DFT results

Compound  Space group  System  Theory  Remark  Result
HfB2  P6/mmm  migration of the tantalum interstitial  PBEsol on r2SCAN geometries  not checked against measurements; may not be converged with the cell's size; a lower path may be missing  transition-state solution energy of Ta, highest saddle, vs. elemental bulk Ta 16.26 eV
ordered inverse spinel Zn2SnO4  P4_122  substitutional gallium impurity at the tin site, in the growth that favours it most, with chemical potentials relative to the elements of -3.76 eV for Ga and -3.41 eV for Sn  r2SCAN with HSE06 band edges  not checked against measurements  formation energy (charge +1, Fermi level at VBM) 1.29 eV; formation energy (charge 0, Fermi level at VBM) 1.66 eV; formation energy (charge -1, Fermi level at VBM) 2.86 eV; formation energy for E_F in the middle of the band gap 1.22 eV